When W substituting for Ta (site 2 of 2) in ZrTa2C3 (space group C2/m) (25% W) is calculated with PBEsol, the cell length a is 16.48 angstrom, the b-axis length is 3.177 angstrom, the c-axis lattice parameter is 5.493 angstrom, the ⟨dNN⟩ (dopant site, 6-fold coordination) is 2.227 angstrom and the relative change in mean atomic volume is -1.359 %.
We ran PBE+D3(BJ) on Cl_S (site 1 of 4) in ordered In0.25Ga0.75S (space group P3m1, No. 156) (25% Cl) and found that its cell length a is 3.652 angstrom, its c-axis lattice parameter is 15.62 angstrom, its ⟨dNN⟩ (dopant site, 3-fold coordination) is 2.616 angstrom and its relative change in mean atomic volume is -0.020 %.